DFT results

intermetallic AlNb2W3 (P4/mmm) by HSE06 => lowest optical phonon at the zone centre (negative if imaginary) 87.18 cm⁻¹
titanium tantalum aluminum carbide Ti2TaAlC2 (P3m1) by MACE-MPA-0 (machine-learned potential) => lowest optical phonon at the zone centre (negative if imaginary) 51.08 cm⁻¹
calcium aluminum selenide CaAl2Se4 (Cccm) by GGA-PBEsol => lowest optical phonon at the zone centre (negative if imaginary) 46.91 cm⁻¹
Fe2TaGe (Fm-3m) by GGA-PBEsol => lowest optical phonon at the zone centre (negative if imaginary) 183.0 cm⁻¹
intermetallic Mn3Pt2 (P4/mmm), uniaxial strain ∥ [100]: -1% by r²SCAN (remark: not the ground state; doubtful) => lowest optical phonon at the zone centre (negative if imaginary) 51.08 cm⁻¹
cobalt gallium germanide Co3Ga2Ge (Cmmm), [100], [001] shear strain component = +1.2% by r²SCAN => lowest optical phonon at the zone centre (negative if imaginary) 107.7 cm⁻¹
HfPt3B (Pm-3m) by GGA-PBEsol => lowest optical phonon at the zone centre (negative if imaginary) -112.3 cm⁻¹
Sn2SiSe6 (R-3), with the lattice vectors of Sn2GeSe6 by LDA => lowest optical phonon at the zone centre (negative if imaginary) 60.92 cm⁻¹